B3LYP-D4/C-PCM predicts that the second transition state in the aqueous cleavage of the Si-Si bond of Si(OH)3-SiH3 (a cluster model of silicon) by F⁻ (3 further explicit waters, etchant at 1 mol/L, associative path; at this point: Si-Si breaks) has a Si-Si distance (bond to the leaving group) of 3.102 Å and a magnitude of the imaginary frequency of 136 cm-1.
r²SCAN+rVV10 gives the band of the symmetric Si-H stretch of SiH2 bonded to Ge and Si (one mode per cell) at the reacting site after the step Si2H6(g) → Si2H5* + H* (at the two atoms of one dimer (bare Si and bare Ge)) on Si (001) (2×1 phase, H-capped elsewhere) (computational cell 2.4 nm² in area) (remark: the product may have lower forms) a harmonic wavenumber of 2175 cm-1, an anharmonic wavenumber (Morse estimate) of 2097 cm-1 and a harmonic wavenumber with D in place of H of 1557 cm-1.
PBEsol on HSE06 geometries predicts that a pair made of a B-on-Si substitution and an O-on-N substitution in β-trisilicon tetranitride (charge -1, spin 1/2, on the N site with 3 Si at a mean 1.74 Å, about C1 symmetry, nucleus: Si with 4 N at 1.71 to 1.74 Å, 4.56 Å from the atom with the most spin) (remark: this charge is never the stable one) has a net spin on the atom (in its Voronoi cell) of 0.014 electrons.
LAK on r²SCAN geometries gives an O atom (bonded to 2 In and 1 Ga; 3.47 Å from the defect) at an O vacancy (charge +2; the missing O was bonded to 2 In and 1 Ga; nearest metals Ga at 1.7 Å, In at 2.5 Å, In at 2.7 Å, Zn at 3.1 Å and In at 3.4 Å) in a-InGaZnO4 at a low density of 4.75 g/cm³ (remark: such values missed their lab check; a learned potential made the glass) a quadrupole coupling C_Q of ¹⁷O of 3.79 MHz.
rev-vdW-DF2 gives atomic H adsorbed on Ir(111) precovered with 5.8 CO per nm² (1.03 nm² cell) a shortest bond from adsorbate H to surface Ir of 1.60 Å.
PW6B95-D3(BJ)//ωB97X-D3(BJ) predicts that the gas-phase oxidative addition MoCp2 + SiH4 → MoH(SiH3)Cp2 (remark: the same calculation in ωB97M-V missed its lab check on activation energies; part of the path wasn't followed, so the barrier may be higher) has a transition-state enthalpy at 298 K (relative to the separated reactants, triplet path) of 31.4 kJ/mol.
ωB97X-D3(BJ) predicts that the gas-phase reaction Si(OCH3)3(CH2CH2CH3) + SiH3OH → Si(OCH3)2(OSiH3)(CH2CH2CH3) + CH3OH (second reactant: a molecular model of a lone silanol, in its smallest model; surface modeled: silica) has a Si-O distance (new bond in the first product) of 1.63 Å, a Si-O Mayer bond order (new bond in the first product) of 1.15, a Hirshfeld charge on the Si at the reaction site in the first product of 0.52 e, a H-O distance (new bond in the second product) of 0.96 Å and a H-O Mayer bond order (new bond in the second product) of 0.98.
HSE06 ΔSCF on r²SCAN+rVV10 geometries gives a C atom (bonded to 3 H and N; one of 2 alike) of intact adsorbed HNMe2 on SiO2(101) (α-cristobalite, 4.9 F nm⁻²) (areal coverage of 0.61 per square nanometer) (remark: not checked against measurements) a core-level C 1s binding-energy shift (relative to C bonded to 3 H and N in gaseous HNMe2) of 0.97 eV.
DFT (r2SCAN) predicts that ZnO:Zr (P6₃mc) with [Zr] = 5.9×10²⁰ cm⁻³ (1.39% of Zn sites) (periodic neutral impurities, r2SCAN lattice of the undoped host) (remark: not checked against measurements) has a mean linear lattice strain if the cell were freed of 0.280 %, a lattice strain along c if the cell were freed of 0.176 %, a lattice strain perpendicular to c if the cell were freed of 0.333 %, a linear lattice strain per dopant density of 4.77 Å³ and a computed change in the band gap from the dopants' lattice strain alone of -0.011 eV.
transition-state theory on r²SCAN+rVV10 gives the reaction C2H4(g) → C2H4* (addition to dangling bonds; one C atom bonds to each site) at neighbouring atoms of two dimers in one row (bare Ge and bare Ge) on clean Si(001)-(2×1) (slab model with a 2.36 nm² lateral cell) (remark: this method missed its lab check on barriers; a state with two lone dangling bonds may have a lower, spin-polarized form) a log10 of the rate of crossing the barrier in s⁻¹ (from the gas at 1 Torr, per free site, 400 °C) of 4.7, a log10 of the rate of crossing the barrier in s⁻¹ (from the gas at 1 Torr, per free site, 600 °C) of 4.1, a log10 of the rate of crossing the barrier in s⁻¹ (from the gas at 1 Torr, per free site, 800 °C) of 3.8, a log10 of the rate of crossing the barrier in s⁻¹ (from the gas at 1 Torr, per free site, 1000 °C) of 3.6, a log10 of the rate constant of crossing the barrier in s⁻¹ (from the adsorbed state, 400 °C) of 10.7 and a log10 of the rate constant of crossing the barrier in s⁻¹ (from the adsorbed state, 600 °C) of 11.1.
B2GP-PLYP-D3(BJ)//ωB97X-D3(BJ) gives the gas-phase dissociation SiMe2(OSiMe3)2 → CH3Si(O)(CH3)OSi(CH3)3 + SiMe3 (parent molecule: octamethyltrisiloxane) (remark: not checked against measurements) a bond dissociation energy at 0 K of 5.96 eV.
harmonic transition-state theory on optB88-vdW//rev-vdW-DF2 predicts that H2O* + Cl* → HCl* + OH* on the Mo/N-terminated β-Mo2N(001) surface (remark: the same calculation in rev-vdW-DF2 missed its lab check on barriers; a lower minimum lies just before the saddle) has a log10 of the forward rate constant in s⁻¹ (200 °C, per site at unit coverages) of 0.2, a log10 of the forward rate constant in s⁻¹ (300 °C, per site at unit coverages) of 2.4 and a log10 of the forward rate constant in s⁻¹ (400 °C, per site at unit coverages) of 4.0.
r²SCAN-D4//ωB97X-D3(BJ) gives the gas-phase dissociative ionization e⁻ + W(NtBu)2(NMe2) → W(NtBu)2⁺ + NMe2 + 2 e⁻ (remark: not checked against measurements) a thermochemical threshold energy at 0 K of 10.30 eV.
r²SCAN-D4//ωB97X-D3(BJ) predicts that the gas-phase dissociative ionization e⁻ + CuCp(NMe3) → Cu(NMe3)⁺ + Cp + 2 e⁻ (remark: not checked against measurements) has a thermochemical threshold energy at 0 K of 8.98 eV.
HISS predicts that a Re-on-Ga substitution in GaN (gallium mononitride) (total magnetization (μB): 2 for q = +2, 1 for q = +1) (remark: such barriers missed their lab check, and real ones can be far lower) has a Marcus capture barrier (electron capture at charge +2) of 0.51 eV, a classical capture barrier from the configuration-coordinate curves (hole capture at charge +1) of 1.16 eV and a Marcus capture barrier (hole capture at charge +1) of 1.10 eV.
transition-state theory on PBE0-D3(BJ)//ωB97M-V gives the gas-phase reaction MoOCl4 + NH3 → MoOCl3(NH2) + HCl (remark: not checked against measurements; the barrier from the reactants' complex may be much higher) a log10 of the rate per molecule in s⁻¹ under 100 Pa of the co-reactant (200 °C) of -4.1, a log10 of the rate per molecule in s⁻¹ under 100 Pa of the co-reactant (300 °C) of -3.0 and a log10 of the rate per molecule in s⁻¹ under 100 Pa of the co-reactant (400 °C) of -2.2.